DFT results

- Sc2Fe5GeB2 [P4/mbm]: DFT-r2SCAN zz component of the Sc electric-field-gradient tensor in its principal axis system 2.50 ×10²¹ V/m², EFG asymmetry (Sc) 0.31, magnitude of CQ(Sc) 13.3 MHz, highest zero-field quadrupole resonance frequency of the Sc nuclei 2.82 MHz, zz component of the Ge electric-field-gradient tensor in its principal axis system 3.00 ×10²¹ V/m², EFG asymmetry (Ge) 0.00
- HfCu2Zn3 [P6_3/mmc]: DFT-r2SCAN zz component of the Hf electric-field-gradient tensor in its principal axis system -12.1 ×10²¹ V/m², EFG asymmetry (Hf) 0.00, magnitude of CQ(Hf) 984 MHz, highest zero-field quadrupole resonance frequency of the Hf nuclei 211 MHz, zz component of the Cu electric-field-gradient tensor in its principal axis system -0.49 ×10²¹ V/m², EFG asymmetry (Cu) 0.00
- UPCl10 [P-1]: r2SCAN+rVV10 zz component of the P electric-field-gradient tensor in its principal axis system -0.21 ×10²¹ V/m², EFG asymmetry (P) 0.65
- La8Ag2Al [C2/m]: DFT-r2SCAN zz component of the Ag electric-field-gradient tensor in its principal axis system 2.64 ×10²¹ V/m², EFG asymmetry (Ag) 0.18, zz component of the Al electric-field-gradient tensor in its principal axis system -0.97 ×10²¹ V/m², EFG asymmetry (Al) 0.43, magnitude of CQ(Al) 3.43 MHz, highest zero-field quadrupole resonance frequency of the Al nuclei 0.996 MHz
- AuScSnS3 [Pnma]: DFT-r2SCAN zz component of the Sc electric-field-gradient tensor in its principal axis system 1.90 ×10²¹ V/m², EFG asymmetry (Sc) 0.08, magnitude of CQ(Sc) 10.1 MHz, highest zero-field quadrupole resonance frequency of the Sc nuclei 2.17 MHz, zz component of the Sn electric-field-gradient tensor in its principal axis system 13.7 ×10²¹ V/m², EFG asymmetry (Sn) 0.79
- Ti2SnN [R3m]: DFT-r2SCAN zz component of the Sn electric-field-gradient tensor in its principal axis system -26.5 ×10²¹ V/m², EFG asymmetry (Sn) 0.00, zz component of the N electric-field-gradient tensor in its principal axis system -0.15 ×10²¹ V/m², EFG asymmetry (N) 0.00, magnitude of CQ(N) 0.074 MHz, highest zero-field quadrupole resonance frequency of the N nuclei 0.055 MHz
- NbV2Rh [Ama2]: DFT-r2SCAN zz component of the Nb electric-field-gradient tensor in its principal axis system 11.9 ×10²¹ V/m², EFG asymmetry (Nb) 0.05, magnitude of CQ(Nb) 92.0 MHz, highest zero-field quadrupole resonance frequency of the Nb nuclei 15.3 MHz, zz component of the Rh electric-field-gradient tensor in its principal axis system 0.58 ×10²¹ V/m², EFG asymmetry (Rh) 0.62
- Ca2PtZn [P2_1/m]: DFT-r2SCAN zz component of the Zn electric-field-gradient tensor in its principal axis system 6.93 ×10²¹ V/m², EFG asymmetry (Zn) 0.66, magnitude of CQ(Zn) 20.4 MHz, highest zero-field quadrupole resonance frequency of the Zn nuclei 5.71 MHz
- RhPd2Al3 [P4/mmm]: DFT-r2SCAN zz component of the Rh electric-field-gradient tensor in its principal axis system 0.85 ×10²¹ V/m², EFG asymmetry (Rh) 0.00, zz component of the Pd electric-field-gradient tensor in its principal axis system 1.45 ×10²¹ V/m², EFG asymmetry (Pd) 0.00, magnitude of CQ(Pd) 23.1 MHz, highest zero-field quadrupole resonance frequency of the Pd nuclei 6.92 MHz
- Tl3Mn2I8 [C2/m]: r2SCAN+U+rVV10 zz component of the Mn electric-field-gradient tensor in its principal axis system 1.77 ×10²¹ V/m², EFG asymmetry (Mn) 0.39, magnitude of CQ(Mn) 14.1 MHz, highest zero-field quadrupole resonance frequency of the Mn nuclei 4.11 MHz
- Ti2NbRh2Al5 [P4/mbm]: DFT-r2SCAN zz component of the Ti electric-field-gradient tensor in its principal axis system -6.13 ×10²¹ V/m², EFG asymmetry (Ti) 0.84, magnitude of CQ(Ti) 36.6 MHz, highest zero-field quadrupole resonance frequency of the Ti nuclei 7.26 MHz, zz component of the Nb electric-field-gradient tensor in its principal axis system 4.11 ×10²¹ V/m², EFG asymmetry (Nb) 0.00
- PdGeBi [C2/m]: DFT-r2SCAN zz component of the Pd electric-field-gradient tensor in its principal axis system -1.87 ×10²¹ V/m², EFG asymmetry (Pd) 0.74, magnitude of CQ(Pd) 29.8 MHz, highest zero-field quadrupole resonance frequency of the Pd nuclei 8.22 MHz, zz component of the Ge electric-field-gradient tensor in its principal axis system 2.05 ×10²¹ V/m², EFG asymmetry (Ge) 0.87
- C12H20F2GeN2O2 [C2/c]: r2SCAN+rVV10 zz component of the N electric-field-gradient tensor in its principal axis system -7.55 ×10²¹ V/m², EFG asymmetry (N) 0.07, magnitude of CQ(N) 3.73 MHz, highest zero-field quadrupole resonance frequency of the N nuclei 2.87 MHz, zz component of the Ge electric-field-gradient tensor in its principal axis system -26.3 ×10²¹ V/m², EFG asymmetry (Ge) 0.10
- FeCl2·2H2O [C2/m]: r2SCAN+U+rVV10 zz component of the H electric-field-gradient tensor in its principal axis system 3.70 ×10²¹ V/m², EFG asymmetry (H) 0.14, magnitude of CQ(H) 0.256 MHz, highest zero-field quadrupole resonance frequency of the H nuclei 0.201 MHz, zz component of the Cl electric-field-gradient tensor in its principal axis system 3.63 ×10²¹ V/m², EFG asymmetry (Cl) 0.84
- Cs2Na3TlI6 [C2/m]: r2SCAN+rVV10 zz component of the Cs electric-field-gradient tensor in its principal axis system -5.95 ×10²¹ V/m², EFG asymmetry (Cs) 0.26, magnitude of CQ(Cs) 0.493 MHz, highest zero-field quadrupole resonance frequency of the Cs nuclei 0.105 MHz, zz component of the Tl electric-field-gradient tensor in its principal axis system -4.10 ×10²¹ V/m², EFG asymmetry (Tl) 0.58
- Hf6InSb2 [P-62m]: DFT-r2SCAN zz component of the In electric-field-gradient tensor in its principal axis system -11.6 ×10²¹ V/m², EFG asymmetry (In) 0.00, magnitude of CQ(In) 217 MHz, highest zero-field quadrupole resonance frequency of the In nuclei 36.2 MHz, zz component of the Sb electric-field-gradient tensor in its principal axis system 3.97 ×10²¹ V/m², EFG asymmetry (Sb) 0.00
- BaAcTcN4 [P21/m]: DFT-r2SCAN zz component of the Ba electric-field-gradient tensor in its principal axis system -6.80 ×10²¹ V/m², EFG asymmetry (Ba) 0.98, magnitude of CQ(Ba) 38.8 MHz, highest zero-field quadrupole resonance frequency of the Ba nuclei 22.3 MHz, zz component of the Ac electric-field-gradient tensor in its principal axis system 23.1 ×10²¹ V/m², EFG asymmetry (Ac) 0.74
- La2ZrRh4As3 [P-4m2]: DFT-r2SCAN zz component of the La electric-field-gradient tensor in its principal axis system 3.42 ×10²¹ V/m², EFG asymmetry (La) 0.60, magnitude of CQ(La) 17.0 MHz, highest zero-field quadrupole resonance frequency of the La nuclei 3.51 MHz, zz component of the Zr electric-field-gradient tensor in its principal axis system 5.82 ×10²¹ V/m², EFG asymmetry (Zr) 0.00
- Co2TaGa [P6_3/mmc]: DFT-r2SCAN zz component of the Co electric-field-gradient tensor in its principal axis system -2.72 ×10²¹ V/m², EFG asymmetry (Co) 0.31, magnitude of CQ(Co) 27.6 MHz, highest zero-field quadrupole resonance frequency of the Co nuclei 5.85 MHz, zz component of the Ta electric-field-gradient tensor in its principal axis system -13.9 ×10²¹ V/m², EFG asymmetry (Ta) 0.13
- Co9Ge4B2 [I-42m]: DFT-r2SCAN zz component of the Ge electric-field-gradient tensor in its principal axis system 11.9 ×10²¹ V/m², EFG asymmetry (Ge) 0.13, magnitude of CQ(Ge) 56.2 MHz, highest zero-field quadrupole resonance frequency of the Ge nuclei 9.36 MHz, zz component of the B electric-field-gradient tensor in its principal axis system 0.76 ×10²¹ V/m², EFG asymmetry (B) 0.48
- K2TiOS2 [C2/c]: DFT-r2SCAN zz component of the K electric-field-gradient tensor in its principal axis system 1.88 ×10²¹ V/m², EFG asymmetry (K) 0.62, magnitude of CQ(K) 2.75 MHz, highest zero-field quadrupole resonance frequency of the K nuclei 1.46 MHz, zz component of the Ti electric-field-gradient tensor in its principal axis system 3.74 ×10²¹ V/m², EFG asymmetry (Ti) 0.77
- Mg4ScNb3N8 [R-3m]: DFT-r2SCAN zz component of the Sc electric-field-gradient tensor in its principal axis system -0.19 ×10²¹ V/m², EFG asymmetry (Sc) 0.00, magnitude of CQ(Sc) 1.02 MHz, highest zero-field quadrupole resonance frequency of the Sc nuclei 0.218 MHz, zz component of the Nb electric-field-gradient tensor in its principal axis system 2.95 ×10²¹ V/m², EFG asymmetry (Nb) 0.54
- Rb2BaPa2O7 [I4/mmm]: DFT-r2SCAN zz component of the Rb electric-field-gradient tensor in its principal axis system -1.41 ×10²¹ V/m², EFG asymmetry (Rb) 0.00, magnitude of CQ(Rb) 4.56 MHz, highest zero-field quadrupole resonance frequency of the Rb nuclei 2.28 MHz, zz component of the Ba electric-field-gradient tensor in its principal axis system -0.95 ×10²¹ V/m², EFG asymmetry (Ba) 0.00
- KGaAl2Br8 [R-3]: r2SCAN+rVV10 zz component of the K electric-field-gradient tensor in its principal axis system -0.54 ×10²¹ V/m², EFG asymmetry (K) 0.00, magnitude of CQ(K) 0.783 MHz, highest zero-field quadrupole resonance frequency of the K nuclei 0.392 MHz, zz component of the Ga electric-field-gradient tensor in its principal axis system -0.128 ×10²¹ V/m², EFG asymmetry (Ga) 0.00